Computed values

YAG (Y3Al5O12) (space group Ia-3d), Sn on Al's site, on the 16a site with 6 O neighbours at a mean 1.92 Å | hybrid DFT (HSE06) (remark: the host's gap may be too narrow; this method missed its lab check) | transition level above valence band (+1/-1): 5.44 eV | transition level below conduction band (+1/-1): 0.86 eV
wurtzite beryllium monoxide, Cu(Be) | r²SCAN with HSE06 band edges (remark: less sure for a partly filled d or f shell; the host's gap may be too narrow; this method missed its lab check) | transition level above valence band (+1/0): 1.73 eV | transition level below conduction band (+1/0): 7.84 eV | transition level above valence band (0/-1): 4.17 eV | transition level below conduction band (0/-1): 5.40 eV
m-hafnium(IV) oxide, Cr(Hf), net magnetization 3 μB (q = -1), 4 μB (q = -2) | hybrid DFT (HSE06) | transition level above valence band (-1/-2): 4.56 eV | transition level below conduction band (-1/-2): 1.16 eV
elemental silicon-I, B(Si)-Cr(i) associate, most stable configuration of each charge state | DD-r²SCAN | transition level above valence band (+1/0): 0.07 eV | pressure coefficient of the transition level's height above the valence band (+1/0): -2 meV/GPa | pressure coefficient of the transition level's depth below the conduction band (+1/0): -15 meV/GPa
zinc-blende indium monophosphide (space group F-43m, no. 216), Co(In) | hybrid DFT (HSE06) (remark: may be too deep; less sure for a partly filled d or f shell; this method missed its lab check) | transition level above valence band (0/-1): 0.15 eV | transition level below conduction band (0/-1): 1.26 eV [lab value: InP (F-43m): defect level above the valence band 0.32 eV (for Co, deep acceptor), defect level above the valence band 0.24 eV (for Co, acceptor, isolated substitutional, DLTS and ODLTS)]
interstitial Y in a-SiN:H with 20 at.% H, averaged over the lowest-energy site in each cell | DD-PBE0 on r²SCAN geometries (remark: not checked against measurements; the glass is a bond-switching model; the guest binds to a flaw of the glass in some cells) | transition level above valence band (+1/0): 4.59 eV
ordered Ge0.25Si0.75 (space group P-4m2, no. 115), Ba(Ge), atomically ordered alloy | DD-RSH-CAM (remark: this method missed its lab check) | transition level above valence band (0/-1): 0.53 eV | transition level below conduction band (0/-1): 0.36 eV
single antimony atom adsorbed on a suspended GaS monolayer | hybrid DFT (HSE06) (remark: the defect holds the carrier little better than the perfect sheet does; such values missed their lab check) | transition level above valence band (+2/+1): -0.49 eV | transition level below conduction band (+2/+1): 3.73 eV | transition level relative to the vacuum level (+2/+1): -7.27 eV
cubic scandium sesquioxide, Si(i) | r²SCAN with HSE06 band edges (remark: a lower state may be missing; an unsure finite-size correction; the host's gap may be too narrow) | transition level above valence band (+4/+2): 3.52 eV | transition level below conduction band (+4/+2): 2.17 eV
alpha-aluminum(III) oxide (space group R-3c, no. 167), Cr(Al), most stable configuration of each charge state | hybrid DFT (HSE06) (remark: not checked against measurements) | transition level above valence band (0/-1): 5.97 eV | pressure coefficient of the transition level's height above the valence band (0/-1): 29 meV/GPa | pressure coefficient of the transition level's depth below the conduction band (0/-1): 22 meV/GPa
4H-carborundum, Y(Si), most stable configuration of each charge state | DFT (r2SCAN) (remark: not checked against measurements) | transition level above valence band (0/-1): 0.52 eV | pressure coefficient of the transition level's height above the valence band (0/-1): 5 meV/GPa | pressure coefficient of the transition level's depth below the conduction band (0/-1): -3 meV/GPa
ordered Ga0.125Al0.875N (space group Cm, no. 8), Sb(Ga), atomically ordered alloy | G₀W₀@r²SCAN + r²SCAN relaxation energies (remark: the host's gap may be too narrow; not converged with the cell's size; not checked against measurements) | transition level above valence band (0/-1): 5.04 eV
beta-gallium sesquioxide, Mn(Ga), most stable configuration of each charge state | hybrid DFT (HSE06) (remark: not checked against measurements) | transition level above valence band (+1/0): 2.11 eV | pressure coefficient of the transition level's height above the valence band (+1/0): 26 meV/GPa | pressure coefficient of the transition level's depth below the conduction band (+1/0): 20 meV/GPa
GeAsSe (space group Pnna, no. 52), Si(Se) | DD-RSH-CAM | transition level above valence band (+2/0): 0.65 eV | transition level below conduction band (+2/0): 1.83 eV | transition level above valence band (0/-2): 1.86 eV | transition level below conduction band (0/-2): 0.62 eV
substitutional Nb on the Mo site in freestanding 2H-MoS2 monolayer | rev-vdW-DF2 (remark: such values missed their lab check) | transition level above valence band (+1/0): -0.28 eV | transition level below conduction band (+1/0): 2.00 eV | transition level relative to the vacuum level (+1/0): -6.44 eV | transition level above valence band (0/-1): 0.49 eV | transition level below conduction band (0/-1): 1.24 eV | transition level relative to the vacuum level (0/-1): -5.67 eV
InGaZnO4 (space group P2/m), vacancy of O next to a vacancy of Zn, with its cations ordered, on the O site with 2 Ga + 2 Zn neighbours at a mean 1.99 Å, net spin 1 μB at charge +1 and 0 μB at charge 0 | DD-r²SCAN (remark: one charge is never the lowest (negative U)) | transition level above valence band (+1/0): 1.21 eV | transition level below conduction band (+1/0): 2.88 eV
alpha-tellurium(IV) oxide, Sb(Te) | DD-RSH-CAM (remark: the host's gap may be too wide; this method missed its lab check) | transition level above valence band (+1/-1): 1.52 eV | transition level below conduction band (+1/-1): 3.41 eV
tetragonal BaTiO3 (space group P4mm), interstitial W | r²SCAN with HSE06 band edges (remark: the perfect host is probably unstable at 0 K; a lower state may be missing; spin-orbit coupling matters here, and is left out; less sure for a partly filled d or f shell; the host's gap is unsure; the guest may have taken a host atom's site) | transition level above valence band (+4/+3): 2.69 eV | transition level below conduction band (+4/+3): 0.62 eV
one excess Ir atom in methyl-terminated silicate glass (SiCOH) having 2 methyl groups per 3 Si atoms, averaged over the lowest-energy site in each cell | DD-PBE0 on r²SCAN geometries (remark: not checked against measurements; the glass is a bond-switching model; this method may prefer other sites) | transition level above valence band (+2/+1): 2.37 eV
polar orthorhombic zirconium(IV) oxide, Pd(Zr) | hybrid DFT (HSE06) (remark: less sure for a partly filled d or f shell; a charge may not be stable; the carriers may be the host's own; the host's gap may be too narrow) | transition level above valence band (+2/+1): 0.80 eV | transition level below conduction band (+2/+1): 4.73 eV
rutile TiO2 (space group P42/mnm), F on O's site | hybrid DFT (HSE06) (remark: the host's gap is unsure; this method missed its lab check) | transition level above valence band (+1/0): 3.21 eV | transition level below conduction band (+1/0): 0.20 eV
bixbyite In2O3 (space group Ia-3), Pd on In's site, on the 8a site with 6 O neighbours at a mean 2.18 Å | hybrid DFT (HSE06) (remark: less sure for a partly filled d or f shell; the host's gap may be too narrow) | transition level above valence band (+1/0): 2.27 eV | transition level below conduction band (+1/0): 0.34 eV
amorphous SrTiO3 with one added Cu atom, averaged over the lowest-energy site in each cell | HSE06 on r²SCAN geometries (remark: not checked against measurements; a learned potential made the glass) | transition level above valence band (+2/+1): 2.24 eV
rhombohedral YOF (space group R-3m), interstitial Ta | DD-RSH-CAM (remark: a lower state may be missing; spin-orbit coupling matters here, and is left out; less sure for a partly filled d or f shell; an unsure finite-size correction; the host's gap may be too wide; this method missed its lab check) | transition level above valence band (+5/+3): 3.86 eV | transition level below conduction band (+5/+3): 4.66 eV